Computed values

| crystal | system | theory | remark | per-cell reduction in infrared intensity IIR, from peak height as a single-line equivalent [km/mol] |
|---|---|---|---|---|
| α-cristobalite SiO2(101) surface with 4.9 single silanol groups per nm² | loss peak (mostly the symmetric C-H stretch of CH3 bonded to O) in the infrared difference spectrum (after less before, reacting groups only, field normal to the surface, 20 cm-1 line width) of the step O-Hf(OMe)3* + H2O → O-Hf(OH)(OMe)2* + MeOH (earlier: Hf(OMe)4 monomer binds at O-H and loses OMe as MeOH), cell area 1.6 nm² | r²SCAN+rVV10 | not checked against measurements; the product may have lower forms | 30 |